First-principles data

| crystal | space group | system | theory | remark | result |
|---|---|---|---|---|---|
| Sc2Rh4Pt2B | No. 139 | neutral rhodium-on-platinum antisite, 36-site supercell, all Δμ = 0 relative to the elemental phases | r2SCAN | - | formation enthalpy 0.53 eV |
| V4Ru3Co | No. 123 | - | MACE-MPA-0 (machine-learned potential) | - | C11 233.3 GPa; C12 249.6 GPa; C13 176.5 GPa; C33 305.1 GPa; C44 93.18 GPa |
| TaSe3 | P21/m | - | rVV10 | - | average DOS within approximately ±0.4 eV of the Fermi level 0.196 states/eV per atom |
| SnGe3Si | No. 160 | - | r2SCAN | - | average DOS within approximately ±0.4 eV of the Fermi level 0.042 states/eV per atom |
| AuCu4 (110) | No. 139 | 7.7 Å thick layer | HSE12s | - | average DOS within approximately ±0.2 eV of the Fermi level 0.228 states/eV per atom |
| Ti2TaNbAl10Hg2 | No. 99 | pair in the middle configuration | r2SCAN | - | average DOS within approximately ±0.4 eV of the Fermi level 0.499 states/eV per atom; pair interaction energy (negative = attractive) -0.604 eV |
| CdAs2 | No. 98 | tungsten dopant on a cadmium site, 1 in every 8 substituted | r2SCAN | - | ΔE_sub 3.75 eV |
| Ti2TeSe6 | No. 12 | freestanding sheet, 2L | r2SCAN+D3(BJ)+SOC | - | ionisation energy 5.44 eV |
| CrAl | - | (110) film, about 11 Å thick | r2SCAN | doubtful | work function φ 4.34 eV |
| Mg2YAs2 | No. 164 | - | HSE06 | - | average DOS within approximately ±0.2 eV of the Fermi level 0.279 states/eV per atom |
| NiAgCu5 (11-20) | No. 160 | 5.2 Å thick layer | PBEsol | - | work function φ 4.49 eV |
| Mn4FePtNi4 | - | (110) thin film, slab thickness of about 9 Å, indexed in the ordered cell, Mn atoms nearest the surface replaced with Pd | HSE06 | doubtful | work function φ 4.14 eV |
| Ba4Zr3O10 | No. 139 | cesium dopant on a barium site (9-fold site), 1 in every 8 substituted | LDA | - | total spin moment m_s of the cell 1 μ_B; largest atomic spin magnetic moment 0.244 μ_B |
| NaCaCrH6 | F-43m | Zn substituting for Cr, 1 in 4 | LDA | doubtful: the moment doesn't fit the electron count, so bands are partly filled on this k-mesh | theoretical largest E_g near the Fermi energy 0.582 eV; theoretical E_LUMO − E_HOMO 0.000 eV |
| CaZnSe2 | No. 65 | - | HSE06 | - | density 3.586 g/cm^3; mean nearest-neighbour distance 2.569 Å; lattice parameter a 10.10 Å; unit-cell edge length b 11.27 Å; c-axis length 4.286 Å; mean bond length at the Ca site for 4-fold coordination 2.831 Å |
| CrNbCN | No. 160 | molybdenum dopant on a niobium site, 1 in every 7 substituted | r2SCAN | doubtful | ΔE_sub 1.63 eV |
| HfNbCoSi2 | No. 12 | - | PBEsol | - | V/N 14.5 Å³ per atom |
| CdBe2Se3 | No. 9 | - | r2SCAN | - | harmonic mean of the directional hole effective masses 0.458 m₀ |
| Mn3Ge | No. 194 | silver dopant on a germanium site, x_Ag = 16.7% | PBEsol | - | average DOS within approximately ±0.4 eV of the Fermi level 1.281 states/eV per atom; electron spin polarization in an energy window around E_F 43.58 %; total spin moment m_s of the cell 22.04 μ_B; largest atomic spin magnetic moment 1.436 μ_B |
| Hf2TiInC | No. 123 | neutral titanium-on-indium antisite, supercell size: 30 atoms | r2SCAN | - | average nearest-neighbor outward relaxation at the defect site -0.055 Å; maximum host-atom displacement Δr_max 0.202 Å |
| TiPtAl | P63/mmc | neutral Ti vacancy, 36-atom cell, from the pure elements | r2SCAN | - | formation enthalpy 1.89 eV |
| Bi2SbTe (11-20) | No. 166 | 9.2 Å thick layer | HSE06 | - | work function φ 4.25 eV |
| KAsS3 | No. 4 | neutral arsenic monovacancy, supercell size: 30 atoms | PBEsol | - | theoretical largest E_g near the Fermi energy 0.625 eV; theoretical E_LUMO − E_HOMO 0.117 eV |
| W2Mo3Se10 | Cm | - | PET-OMAD-S+D3(BJ) (machine-learned potential) | - | K_0 72 GPa |